Calculated properties

- Tl2CsScF6 [I4/m], at 4 GPa: DFT (r2SCAN) relative volume variation -8.427 %